First-principles data

According to r2SCAN, vanadium mononitride (VN) (Fm3̄m) (under (110)[11̄0] shear, all other stress components relaxed) (remark: in r2SCAN the structure is unstable, or nearly so, even before it's strained; run without spin, though a magnetic state lies lower at the highest stress) has a bond distance r_V–N (bond with the largest elongation, shear strain 0%) of 2.050 Å, a bond distance r_V–N (bond with the largest elongation, shear strain 1.4%) of 2.064 Å, a bond distance r_V–N (bond with the largest elongation, shear strain 3.5%) of 2.088 Å, a bond distance r_V–N (bond with the largest elongation, shear strain 7%) of 2.132 Å, a bond distance r_V–N (bond with the largest elongation, shear strain 10.5%) of 2.181 Å and a bond distance r_V–N (bond with the largest elongation, shear strain 14%) of 2.235 Å.